{"formula": "orthorhombic ZnMgRu₂Cr", "sg": "Pmmn", "case": "+1.5% (100) biaxial strain", "xc": "HSEsol", "calculated energy gap [eV]": 0.0}
{"formula": "tetragonal NbAlSr₂O₆", "sg": "P4/mmm", "case": "P4/mmm chemical order, 67% hetero-pairs", "xc": "r2SCANh", "calculated energy gap [eV]": 3.5}
{"formula": "triclinic C₆H₂B₂Cl₂S₄", "sg": "P1̄", "case": "at a pressure of 2 GPa", "xc": "mTASK", "calculated energy gap [eV]": 3.8}
{"formula": "triclinic BiBaS₃", "sg": "P1̄", "xc": "vdW-DF2", "calculated energy gap [eV]": 0.0}
{"formula": "KAg2PCl6", "sg": "R3", "case": "+3% biaxial strain in the (0001) plane", "xc": "vdW-DF2", "calculated energy gap [eV]": 2.3}
{"formula": "tetragonal Ru₈Si", "sg": "I4/mmm", "case": "uniaxial strain ε = +2.4% along [110]", "xc": "PBEsol", "calculated energy gap [eV]": 0.0}
{"formula": "trigonal Al₂LuLaO₆", "sg": "P3̄m1", "case": "at a pressure of 20 GPa", "xc": "DD-RSH-CAM", "calculated energy gap [eV]": 7.0}
{"formula": "HfGaIr2", "sg": "Fm-3m", "case": "on the lattice of HfMnIr2", "xc": "HSE03", "calculated energy gap [eV]": 0.0}
{"formula": "monoclinic SnZrSe₄", "sg": "P2/m", "xc": "vdW-DF-C09", "calculated energy gap [eV]": 0.0}
{"formula": "trigonal Ga₇InTe₃Se₅", "sg": "P3m1", "case": "-3% (0001) biaxial strain", "xc": "r2SCAN50", "calculated energy gap [eV]": 2.8}
{"formula": "monoclinic GaAl₂InSb₃As", "sg": "Pm", "case": "+1% (001) biaxial strain", "xc": "r2SCAN", "calculated energy gap [eV]": 0.0}
{"formula": "monoclinic MnInI₃", "sg": "C2/m", "xc": "r2SCAN+rVV10", "calculated energy gap [eV]": 2.0}
{"formula": "monoclinic GaInBa₂O₅", "sg": "Cm", "case": "+1% (001) biaxial strain", "xc": "mBJ", "calculated energy gap [eV]": 3.7}
{"formula": "trigonal ZnSnTe₂", "sg": "P3m1", "xc": "PBEsol+D3(BJ)", "calculated energy gap [eV]": 0.0}
{"formula": "tetragonal Pb₄Se₃Te", "sg": "P4mm", "xc": "rev-vdW-DF2", "calculated energy gap [eV]": 0.2}
{"formula": "rhombohedral Hg₂Mg₃STe₄", "sg": "R3m", "xc": "HSE06", "calculated energy gap [eV]": 1.2}
{"formula": "tetragonal FeSi₅", "sg": "I4/mcm", "xc": "HSE06", "calculated energy gap [eV]": 0.0}
{"formula": "trigonal AlInN₂", "sg": "P3m1", "measured": "Al0.5In0.5N (alloy, wurtzite, P63mc): optical gap 2.56 eV (film, sputtered on sapphire, degenerate n-type 10^20-10^21 cm-3, Burstein-Moss shifted)", "xc": "HSE06", "calculated energy gap [eV]": 2.2}
{"formula": "tetragonal Ti₂LaNaO₆", "sg": "P4/mmm", "case": "at a pressure of 2.5 GPa", "xc": "r2SCAN", "calculated energy gap [eV]": 2.4}
{"formula": "tetragonal PbBa₄Br₁₀", "sg": "I4/m", "xc": "LDA", "calculated energy gap [eV]": 3.5}
{"formula": "Ti2N2S", "sg": "Cmc21", "xc": "evGW0@PBEsol", "remark": "doubtful: the step to a band edge, which was taken from another method's bands, may not hold here", "calculated energy gap [eV]": 3.0}
{"formula": "orthorhombic CrMo₂W₂C₅", "sg": "Amm2", "case": "-3% (001) biaxial strain", "xc": "LDA", "calculated energy gap [eV]": 0.0}
{"formula": "tetragonal MgPb₄Se₂Te₃", "sg": "I4mm", "xc": "HSE06", "calculated energy gap [eV]": 0.9}
{"formula": "rhombohedral W₃V₄", "sg": "R3̄m", "xc": "PBEsol", "calculated energy gap [eV]": 0.0}